Calculated properties

We ran HSE06 on r2SCAN geometries on a Ga atom (neighbours O at 1.82, 1.82, 1.84 and 1.92 Å; nearest metal In at 3.01 Å; 5.07 Å from the defect) at an O vacancy holding one H (charge 0; as H on metal; the missing O was bonded to 2 In and 2 Zn; nearest metals Zn at 1.9 Å, In at 2.0 Å, In at 2.5 Å, Zn at 2.8 Å and In at 3.5 Å) in a-InGaZnO4 (cooling rate 270 K/ps) (remark: a learned potential made the glass; this form is never the stable one in HSE06) and found that its s-orbital spin population in the atom's PAW sphere is 0.001 electrons, its p contribution to the atom's net spin in its projector augmented-wave (PAW) sphere is 0.001 electrons and its nd↑ − nd↓ in the atom's PAW sphere is 0.001 electrons.

We ran LAK on r2SCAN geometries on a Zn atom (neighbours O at 1.94, 1.96, 1.97 and 2.31 Å; H at 1.69 Å; nearest metal Zn at 3.10 Å; 1.69 Å from the defect) at interstitial H (charge 0; as H on metal; nearest metals Zn at 1.7 Å, Zn at 2.6 Å, Ga at 2.9 Å, Ga at 3.2 Å and Zn at 3.3 Å) in non-crystalline In–Ga–Zn oxide with [In]:[Ga]:[Zn] = 1:2:1 (remark: a learned potential made the glass; the structure isn't a minimum in HSE06; this form is never the stable one in HSE06) and found that its s-orbital spin population in the atom's PAW sphere is -0.003 electrons, its p contribution to the atom's net spin in its projector augmented-wave (PAW) sphere is 0.021 electrons and its nd↑ − nd↓ in the atom's PAW sphere is 0.072 electrons.

When a Zn atom (neighbours O at 1.95, 1.95 and 2.14 Å; nearest metal In at 2.77 Å; 1.69 Å from the defect) with the most spin in its sphere at an O vacancy (charge +1; the missing O was bonded to 1 In, 1 Ga and 1 Zn; nearest metals Zn at 1.7 Å, Ga at 2.0 Å, In at 2.2 Å, Ga at 2.8 Å and Zn at 3.5 Å) in non-crystalline In–Ga–Zn oxide with [In]:[Ga]:[Zn] = 2:1:1 is calculated with r²SCAN (remark: a learned potential made the glass; it may ionize in a larger cell; this form is never the stable one in HSE06), the s-orbital spin population in the atom's PAW sphere is 0.101 electrons, the p contribution to the atom's net spin in its projector augmented-wave (PAW) sphere is 0.074 electrons and the nd↑ − nd↓ in the atom's PAW sphere is -0.008 electrons.

When an H atom (neighbours Zn at 1.60 Å (which has 3 O), Ga at 1.95 Å (4 O); nearest O at 2.46 and 2.52 Å) at an O vacancy holding one H (charge 0; as H on metal; the missing O was bonded to 2 Ga and 1 Zn; nearest metals Ga at 1.9 Å, Zn at 1.9 Å, Ga at 2.5 Å, Ga at 3.2 Å and In at 3.4 Å) in non-crystalline In–Ga–Zn oxide with [In]:[Ga]:[Zn] = 1:3:2 is calculated with HSE06 on r2SCAN geometries (remark: a learned potential made the glass; this form is never the stable one in HSE06), the s-orbital spin population in the atom's PAW sphere is 0.002 electrons.

We ran LAK on r2SCAN geometries on a Ga atom (neighbours O at 1.84, 1.84, 1.86 and 1.88 Å; nearest metal Ga at 3.01 Å; 4.28 Å from the defect) at interstitial H (charge 0; as H on metal; nearest metals Zn at 1.8 Å, Zn at 2.3 Å, Ga at 2.5 Å, Ga at 2.9 Å and Ga at 3.1 Å) in amorphous Ga-Zn-O with Ga:Zn = 5:1 (remark: a learned potential made the glass; this form is never the stable one in HSE06) and found that its s-orbital spin population in the atom's PAW sphere is 0.002 electrons, its p contribution to the atom's net spin in its projector augmented-wave (PAW) sphere is 0.004 electrons and its nd↑ − nd↓ in the atom's PAW sphere is 0.001 electrons.

We ran HSE06 on r2SCAN geometries on an O atom (neighbours Ga at 1.82 Å (which has 4 O), Zn at 1.96 Å (3 O), In at 2.15 Å (5 O); 2.82 Å from the defect) at interstitial H (charge 0; as H on metal; nearest metals Zn at 1.7 Å, Zn at 1.7 Å, Zn at 3.3 Å, Ga at 3.4 Å and In at 3.5 Å) in non-crystalline In–Ga–Zn oxide with [In]:[Ga]:[Zn] = 1:1:4 (remark: a learned potential made the glass; the structure isn't a minimum in HSE06; this form is never the stable one in HSE06) and found that its s-orbital spin population in the atom's PAW sphere is 0.001 electrons and its p contribution to the atom's net spin in its projector augmented-wave (PAW) sphere is 0.061 electrons.

When a Zn atom (neighbours O at 1.97, 2.00, 2.03 and 2.08 Å; nearest metal Ga at 3.02 Å; 4.73 Å from the defect) at an O vacancy (charge +1; the missing O was bonded to 1 Ga and 3 Zn; nearest metals Zn at 1.7 Å, Zn at 1.9 Å, Zn at 2.2 Å, Zn at 2.9 Å and Ga at 2.9 Å) in non-crystalline In–Ga–Zn oxide with [In]:[Ga]:[Zn] = 1:3:6 is calculated with LAK on r2SCAN geometries (remark: a learned potential made the glass; this form is never the stable one in HSE06), the s-orbital spin population in the atom's PAW sphere is 0.002 electrons, the p contribution to the atom's net spin in its projector augmented-wave (PAW) sphere is 0.001 electrons and the nd↑ − nd↓ in the atom's PAW sphere is 0.001 electrons.

When an O atom (neighbours Ga at 1.82 Å (which has 3 O), Zn at 1.88 Å (4 O), Zn at 1.93 Å (4 O); 3.35 Å from the defect) at an O vacancy (charge +1; the missing O was bonded to 2 Ga and 1 Zn; nearest metals Ga at 1.8 Å, Zn at 2.1 Å, Ga at 2.6 Å, Zn at 3.2 Å and Ga at 3.5 Å) in amorphous Ga-Zn-O with Ga:Zn = 1:1 is calculated with LAK on r2SCAN geometries (remark: a learned potential made the glass; this form is never the stable one in HSE06), the s-orbital spin population in the atom's PAW sphere is 0.006 electrons and the p contribution to the atom's net spin in its projector augmented-wave (PAW) sphere is 0.061 electrons.

We ran HSE06 on r2SCAN geometries on an O atom (neighbours Ga at 1.88 Å (which has 4 O), Ga at 1.92 Å (3 O), Ga at 1.96 Å (5 O); 2.39 Å from the defect) at an O vacancy (charge +1; the missing O was bonded to 1 In and 2 Ga; nearest metals Ga at 1.5 Å, Ga at 2.5 Å, In at 2.6 Å, In at 3.4 Å and Ga at 3.6 Å) in amorphous In-Ga-O with In:Ga = 1:5 (remark: a learned potential made the glass; this form is never the stable one in HSE06) and found that its s-orbital spin population in the atom's PAW sphere is 0.010 electrons and its p contribution to the atom's net spin in its projector augmented-wave (PAW) sphere is 0.051 electrons.

We ran HSE06 on r2SCAN geometries on an In atom (neighbours O at 2.01, 2.11, 2.20, 2.25 and 2.26 Å; nearest metal Zn at 2.96 Å; 2.32 Å from the defect) at an O vacancy (charge +1; the missing O was bonded to 1 In, 1 Ga and 2 Zn; nearest metals Zn at 1.7 Å, Zn at 2.0 Å, In at 2.3 Å, Ga at 2.9 Å and Ga at 3.7 Å) in non-crystalline In–Ga–Zn oxide with [In]:[Ga]:[Zn] = 1:1:2 (remark: a learned potential made the glass; this form is never the stable one in HSE06) and found that its s-orbital spin population in the atom's PAW sphere is 0.004 electrons, its p contribution to the atom's net spin in its projector augmented-wave (PAW) sphere is 0.009 electrons and its nd↑ − nd↓ in the atom's PAW sphere is 0.007 electrons.

When an In atom (neighbours O at 2.02, 2.06, 2.14, 2.17 and 2.19 Å; nearest metal Ga at 3.07 Å; 2.64 Å from the defect) at an O vacancy (charge +1; the missing O was bonded to 1 In, 1 Ga and 2 Zn; nearest metals Ga at 1.7 Å, Zn at 1.8 Å, Zn at 2.0 Å, In at 2.6 Å and Zn at 3.3 Å) in non-crystalline In–Ga–Zn oxide with [In]:[Ga]:[Zn] = 5:1:6 is calculated with LAK on r2SCAN geometries (remark: a learned potential made the glass; this form is never the stable one in HSE06), the s-orbital spin population in the atom's PAW sphere is -0.002 electrons, the p contribution to the atom's net spin in its projector augmented-wave (PAW) sphere is -0.002 electrons and the nd↑ − nd↓ in the atom's PAW sphere is 0.002 electrons.